compound  symmetry  system  method  remark  isotropic HFCC of ²⁹Si [MHz]  ²⁹Si anisotropic hyperfine parameter b (with A∥ = a + 2b) [MHz]
diamond cubic Si  Fd-3m  In on Si's site next to Zn on Si's site, charge 0, spin 1/2, about Cs symmetry, nucleus: Si with 1 Zn at 2.32 Å and 3 Si at 2.33 to 2.36 Å, 4.07 Å from the atom with the most spin  HSE06  the cell is far too small for this state; rough, as it's sensitive to the k-mesh; the isotropic part lacks core polarization  12.2  -1.28
4H-CSi  -  boron-vacancy pair (B_Si–V_C), 4H polytype, charge 0, spin 1/2, on the hexagonal site of C and the quasi-cubic site of Si, about Cs symmetry, nucleus: Si with 4 C at 1.88 Å, 3.04 Å from the atom with the most spin  DD-PBE0 on HSE06 geometries  the isotropic part lacks core polarization  -23.7  -2.10
beta-N4Si3  -  magnesium-vacancy pair (Mg_Si–V_N), charge -2, spin 1/2, on the N site with 3 Si at a mean 1.73 Å, about Cs symmetry, nucleus: Si with 3 N at 1.77 to 1.78 Å, 2.95 Å from the atom with the most spin  r2SCAN on HSE06 geometries  the isotropic part lacks core polarization  -717  -33.5